First-principles data

Ce₃LiNa₂S₆ (C2/m); r²SCAN; number of electrons in occupied 5d states per Ce atom: 1.7; number of electrons in occupied 4f states per Ce atom: 1.2; Ce 4f-band center vs. VBM (occupied states): -0.35 eV; number of electrons in occupied 3p states per S atom: 4.8; S 3p-band center vs. VBM (occupied states): -3.16 eV
Pu₃BiRb₄Se₈ (R-3m); r2SCAN+rVV10; number of electrons in occupied 4p states per Rb atom: 6.0; Rb 4p-band center vs. VBM (occupied states): -11.35 eV; number of electrons in occupied 6s states per Bi atom: 2.0; Bi 6s-band center vs. VBM (occupied states): -10.49 eV; number of electrons in occupied 6p states per Bi atom: 2.2; number of electrons in occupied 6d states per Pu atom: 2.0
Y10FeCd3 (P63/mmc); r²SCAN; number of electrons in occupied 4d states per Y atom: 2.2; centroid of the occupied Y 4d PDOS (E_F = 0): -1.06 eV; number of electrons in occupied 3d states per Fe atom: 6.9; centroid of the occupied Fe 3d PDOS (E_F = 0): -1.78 eV; number of electrons in occupied 4d states per Cd atom: 9.9; centroid of the occupied Cd 4d PDOS (E_F = 0): -8.74 eV
AgMnVO4 (Pnma); r2SCAN+U; number of electrons in occupied 4d states per Ag atom: 9.9; Ag 4d-band center vs. VBM (occupied states): -2.03 eV; number of electrons in occupied 3d states per Mn atom: 5.1; Mn 3d-band center vs. VBM (occupied states): -2.54 eV; number of electrons in occupied 3d states per V atom: 3.0; V 3d-band center vs. VBM (occupied states): -4.40 eV
Zr4CTe5 (C2/m); r2SCAN+rVV10; number of electrons in occupied 4d states per Zr atom: 3.0; number of electrons in occupied 2p states per C atom: 3.4; centroid of the occupied C 2p PDOS (E_F = 0): -3.15 eV; number of electrons in occupied 5s states per Te atom: 1.8; centroid of the occupied Te 5s PDOS (E_F = 0): -11.09 eV; number of electrons in occupied 5p states per Te atom: 4.3
La2Sc2Si2C (I4/mmm); r²SCAN; number of electrons in occupied 2p states per C atom: 3.3; centroid of the occupied C 2p PDOS (E_F = 0): -2.23 eV
PaFeRa₂O₆ (Fm-3m); r2SCAN+U; number of electrons in occupied 3d states per Fe atom: 5.6; Fe 3d-band center vs. VBM (occupied states): -5.70 eV; number of electrons in occupied 6d states per Pa atom: 1.8; Pa 6d-band center vs. VBM (occupied states): -3.19 eV; number of electrons in occupied 5f states per Pa atom: 1.6; Pa 5f-band center vs. VBM (occupied states): -1.86 eV
La3SbPO (P21/m); r2SCAN+rVV10; number of electrons in occupied 5p states per Sb atom: 3.8; centroid of the occupied Sb 5p PDOS (E_F = 0): -2.12 eV; number of electrons in occupied 3p states per P atom: 3.8; centroid of the occupied P 3p PDOS (E_F = 0): -2.61 eV; number of electrons in occupied 2p states per O atom: 4.7; centroid of the occupied O 2p PDOS (E_F = 0): -5.01 eV